Simulation summary

compound & case & method & remark & result \\
\hline
bare (110)-oriented molybdenum surface & surface Mo atom (bonded to H and 10 Mo, and to C of the adsorbate; 0.2 Å above the adsorbate-free surface's top heavy atom) beside intact adsorbed InMe3, surface coverage 0.89 nm⁻² & r2SCAN ΔSCF on r2SCAN+rVV10 geometries & its lab check passed, but had no case like this; partly dissociated, with a bond stretched by over 18%; at best metastable, as a reacted form is lower & molybdenum 3d5/2 electron binding energy below the Fermi level after calibration against a single experimental peak 227.97 eV; ΔE_B(Mo 3d5/2) relative to the substrate line 0.07 eV; Mo 3d5/2 initial-state shift vs. the substrate line 0.19 eV; relaxation contribution to the Mo 3d5/2 chemical shift with respect to the substrate peak -0.12 eV \\
clean (111) facet of bixbyite-structured In₂O₃ & Mo atom (in ClMoO2; bonded to 2 O and Cl, and to O of the surface) of the adsorbed product of the step MoO2Cl2 → MoO2Cl* + Cl*, surface coverage 0.56 nm⁻² & HSE06 ΔSCF on r2SCAN+rVV10 geometries & its lab check passed, but had no case like this; its calibration, in a metal, may not carry over; the product may have lower forms; less sure, as electrons probably drifted into a level that the hole pulls down; functionals disagree widely; less sure for a transition metal in a compound & Mo 3d5/2 binding energy (referenced to the vacuum level of the adsorbate-free surface, calibrated to one measured line) 238.63 eV \\
bare (110)-oriented tungsten surface & Mo atom (in C5MoO5; bonded to 5 C, and to 4 W of the surface) of the adsorbed product of the step Mo(CO)6 → Mo(CO)5* + CO*, surface coverage 0.88 nm⁻² & RPBE ΔSCF on r2SCAN+rVV10 geometries & its lab check passed, but had no case like this; its calibration, in a metal, may not carry over; the product may have lower forms; less sure for a transition metal in a compound & molybdenum 3d5/2 electron binding energy below the Fermi level after calibration against a single experimental peak 227.65 eV \\
amorphous SiO2 between Mo(110) electrodes with 1.8 more O per nm² & Mo atom (bonded to 1 O at 2.29 Å, 8 Mo at 2.52 to 3.15 Å and 1 Si at 2.60 Å; in the electrode's outer plane) in a stack & r2SCAN ΔSCF & atoms' shifts narrowly missed their lab check; one small model of the interface; the stack has a lower, rebuilt form & Mo 3d5/2 CEBE (zero at E_F, scale calibrated to one measured line) 227.97 eV; Mo 3d binding energy shift relative to the average peak position in the electrode interior -0.10 eV \\
bare (0001)-oriented ruthenium surface & Mo atom (bonded to 4 N, and to 3 Ru of the surface) of intact adsorbed Mo(NMe2)4, surface coverage 0.99 nm⁻² & RPBE ΔSCF on r2SCAN+rVV10 geometries & its lab check passed, but had no case like this; its calibration, in a metal, may not carry over; less sure for a transition metal in a compound & molybdenum 3d5/2 electron binding energy below the Fermi level after calibration against a single experimental peak 228.72 eV \\
hydroxylated rutile SnO2(110), with 4.7 terminal OH and 4.7 bridging OH per nm² & Mo atom (in ClMoO2; bonded to 2 O and Cl, and to O of the surface) of the adsorbed product of the step O-H* + MoO2Cl2 → O-MoO2Cl* + HCl, surface coverage 0.78 nm⁻² & PBEsol ΔSCF on r2SCAN+rVV10 geometries & its lab check passed, but had no case like this; its calibration, in a metal, may not carry over; the product may have lower forms; less sure, as electrons probably drifted into a level that the hole pulls down; functionals disagree widely; less sure for a transition metal in a compound & Mo 3d5/2 binding energy (referenced to the vacuum level of the adsorbate-free surface, calibrated to one measured line) 236.97 eV \\
RuAl(110) (clean surface) & Mo atom (bonded to 6 C, and to 2 Al of the surface) of intact adsorbed Mo(CO)6, surface coverage 1.00 nm⁻² & RPBE ΔSCF on r2SCAN+rVV10 geometries & its lab check passed, but had no case like this; its calibration, in a metal, may not carry over; at best metastable, as a reacted form is lower; less sure for a transition metal in a compound & molybdenum 3d5/2 electron binding energy below the Fermi level after calibration against a single experimental peak 227.76 eV \\
clean NiSi(010) slab (Miller indices referred to the Pnma cell with b shortest) & Mo atom (bonded to 5 Cl, and to 2 Si of the surface) of intact adsorbed MoCl5, surface coverage 0.89 nm⁻² & PBEsol ΔSCF on r2SCAN+rVV10 geometries & its lab check passed, but had no case like this; the thin slab distorts; the surface is metastable, as it has a lower form; partly dissociated, with a bond stretched by over 18%; its calibration, in a metal, may not carry over; at best metastable, as a reacted form is lower; about the mean of a spin-split line; less sure for a transition metal in a compound & molybdenum 3d5/2 electron binding energy below the Fermi level after calibration against a single experimental peak 228.32 eV \\